DFT results

[DFT (LDA)] orthorhombic Y4S3O4 in Amm2, nitrogen-on-oxygen substitution (site 2 of 3), 1 in 12 (remark: doubtful): net spin moment of the cell = 0.000 μB, largest spin moment on one atom = 0.000 μB
[rVV10] rhombohedral TiSe2O6 in R3, vanadium-on-titanium substitution, 1 in 4: net spin moment of the cell = 1 μB, largest spin moment on one atom = 0.808 μB
[r²SCAN+D3(BJ)] rhombohedral Cd7S3SeTe3 in R3m, neutral vacant cadmium site (site 7 of 7), 42-atom cell (remark: doubtful: the moment doesn't fit the electron count, so bands are partly filled on this k-mesh): net spin moment of the cell = 0.605 μB, largest spin moment on one atom = 0.217 μB
[PBEsol+SOC] cubic Ba3Fe2O5Br2 in I213, nitrogen-on-oxygen substitution (4-fold site), 1 in 10 (remark: not the ground state): net spin moment of the cell = 14.98 μB, largest spin moment on one atom = 3.709 μB, largest orbital moment on one atom, in size = 0.038 μB
[r²SCAN+D3(BJ)] β-indium monoselenide in P63/mmc, ruthenium-on-indium substitution, 1 in 16: net spin moment of the cell = 1 μB, largest spin moment on one atom = 0.671 μB
[DFT (PBEsol)] rhombohedral Cd2InSbO6 in R3, lithium-on-cadmium substitution (3-fold site), 1 in 6 (remark: doubtful: the moment doesn't fit the electron count, so bands are partly filled on this k-mesh): net spin moment of the cell = 0.734 μB, largest spin moment on one atom = 0.090 μB
[mTASK] tetragonal Fr2TaSCl5 in I4mm, neutral native chlorine interstitial, 36-atom cell: net spin moment of the cell = 1 μB, largest spin moment on one atom = 0.572 μB
[HSEsol] Ba3Fe2BiO9 in P-3m1, neutral Ba vacancy (site 1 of 2), 30-atom cell: net spin moment of the cell = 13.93 μB, largest spin moment on one atom = 3.436 μB
[DFT (PBEsol)] monoclinic Na4MgSi2Se6 in C2, neutral magnesium-on-sodium antisite defect (site 3 of 4), 26-atom cell (remark: doubtful: the moment doesn't fit the electron count, so bands are partly filled on this k-mesh): net spin moment of the cell = 0.669 μB, largest spin moment on one atom = 0.119 μB
[DFT (PBEsol)] Ruddlesden-Popper Ba2ZrO4 in I4/mmm, cerium-on-barium substitution, 1 in 10 (remark: doubtful: the moment doesn't fit the electron count, so bands are partly filled on this k-mesh): net spin moment of the cell = 1.11 μB, largest spin moment on one atom = 0.910 μB
[DFT (PBEsol)] rhombohedral Rb2MnHgCl6 in R-3, neutral vacant rubidium site, 30-atom cell (remark: not the ground state): net spin moment of the cell = 14 μB, largest spin moment on one atom = 4.152 μB
[DFT (PBEsol)] rhombohedral lithium hexafluoroniobate in R-3, oxygen-on-fluorine substitution, 4.17% O: net spin moment of the cell = 1 μB, largest spin moment on one atom = 0.717 μB
[LC-ωPBE] Mg2TiO4 in P4122, Bi substituting for Ti, 1 in 4 (remark: doubtful): net spin moment of the cell = 0.000 μB, largest spin moment on one atom = 0.000 μB
[r²SCAN+D3(BJ)] monoclinic silica in Cc, antimony-on-silicon substitution (site 2 of 2), 1 in 12: net spin moment of the cell = 1 μB, largest spin moment on one atom = 0.203 μB
[DFT (PBEsol)] beta-lead dioxide, copper-on-lead substitution, 1 in 8 (remark: doubtful: the moment doesn't fit the electron count, so bands are partly filled on this k-mesh): net spin moment of the cell = 0.503 μB, largest spin moment on one atom = 0.177 μB
[rMS-RPBEl] ordered AuBr0.5I0.5, sulfur-on-iodine substitution in a sheet, 1 in 9: net spin moment of the cell = 0.986 μB, largest spin moment on one atom = 0.375 μB